Formula, Space group, Method, Mean S-site bond distance (CN = 2) [Å]
CsInS3, "P2_1/c, no. 14", GGA-PBEsol, 2.347